Simulation summary

one-shot HSE06 on r2SCAN+rVV10 orbitals and geometries run on substrate-free ZrO2 film with a thickness of 6 cation layers, cut parallel to the (100) plane of the polar Pca21 crystal, polar axis c, 1×2 cell, bare, doped with 1 Ge for Zr per 51 Å² cell, dopants in the outermost cation layer (remark: the same calculation in r2SCAN+rVV10 missed its lab check; includes the doped film's leaving its phase with the dopants in the middle) finished: segregation energy from the film's middle (negative if favorable) = -0.372 eV per Ge
LDA on r2SCAN+rVV10 geometries run on free-standing (-111) slab of monoclinic (P21/c) Hf0.5Zr0.5O2 with 6 cation layers, Hf and Zr in alternate planes, bare, doped with 1 Ge for Hf per 44 Å² cell, dopants in the second cation layer (remark: the same calculation in r2SCAN+rVV10 missed its lab check) finished: segregation energy from the film's middle (negative if favorable) = -0.043 eV per Ge